Relaxed structures from a DFT study of cleavage through a sheet of Os on Ir sites in the (111) plane of Ir (Fm-3m); 3.91 Os per nm² or 1 per 4 primitive cells of the plane, neutral cell, cut between atomic planes 2.22 Å apart

They can include metastable forms, forms that only their symmetry keeps from distorting, and reference structures, such as a clean host or a free molecule. Many lattices were held, and may come from another functional. Learned potentials proposed many of the starting structures, and made any amorphous part.

A slab (27 Ir and 1 Os atoms), relaxed in r2SCAN with the first 4 atoms held:
28
Lattice="5.4355 0 0 2.7177 4.7073 0 0 0 25.8" pbc="T T F"
Ir 1.36 0.784 12.907
Ir 4.077 0.784 12.907
Ir 2.719 3.138 12.907
Ir 5.436 3.138 12.907
Ir 1.36 0.784 6.302
Ir 4.077 0.784 6.305
Ir 2.719 3.138 6.305
Ir 5.436 3.138 6.305
Ir 2.718 1.568 8.464
Ir 5.436 1.568 8.464
Ir 4.077 3.922 8.464
Ir 6.795 3.922 8.462
Ir 1.36 2.353 10.676
Ir 4.077 2.353 10.682
Ir 2.718 4.707 10.676
Ir 5.437 4.707 10.676
Ir 2.72 1.569 15.14
Ir 5.435 1.569 15.14
Ir 4.077 3.921 15.14
Ir 6.795 3.922 15.106
Ir 0.003 0.001 17.361
Ir 2.717 0.001 17.361
Ir 1.36 2.351 17.361
Ir 4.077 2.353 17.358
Os 1.36 0.784 19.474
Ir 4.077 0.787 19.52
Ir 2.721 3.136 19.52
Ir 5.434 3.136 19.52

A periodic cell of the crystal with a sheet of the guest (Ir27Os), relaxed in r2SCAN:
{"group": "R-3m", "cell": {"a": 5.435, "c": 46.688}, "sites": [["Ir", "6c", 0, 0, 0.1429], ["Ir", "6c", 0, 0, 0.2858], ["Ir", "6c", 0, 0, 0.4289], ["Ir", "9e", 0, 0.5, 0], ["Ir", "18h", 0.0001, 0.5, 0.5715], ["Ir", "18h", 0.0001, 0.5001, 0.8572], ["Ir", "18h", 0.0013, 0.5007, 0.714], ["Os", "3a", 0, 0, 0]]}
